First-principles data

GGA-PBEsol predicts that BaSiF6 (Fm-3m) has a static εr of 4.8.
GGA-PBEsol gives NaMgSb (P4/nmm) (-2% uniaxial strain along [110]) (remark: doubtful) a static εr of 17.2.